Computed values

With r²SCAN, we obtain for Ba4CaAg (space group P4/mmm) a ρ × λ (worst axis) of 205 ×10⁻¹⁶ Ω m².
Calculations on CaIr₃Si₇ (calcium iridium silicide) (space group R3̄c) with r²SCAN yield a principal component of the electric field gradient at the iridium site of -5.27 ×10²¹ V/m² and a (Vxx − Vyy)/Vzz at the Ir site of 0.95.
With r2SCAN+rVV10, we obtain for Br1 Cl2 Eu1 (space group Pm) an average Bader volume per Eu atom of 17.0 Å³, an average Bader volume per Br atom of 31.9 Å³ and an average Bader volume per Cl atom of 26.7 Å³.
Calculations on a Ce_Hf center in baddeleyite-type HfO₂ (at the chemical potential limit most favorable to the defect) with r2SCAN with HSE06 band edges (remark: further charges may be stable) yield a defect formation energy with EF halfway between the VBM and CBM of 0.94 eV.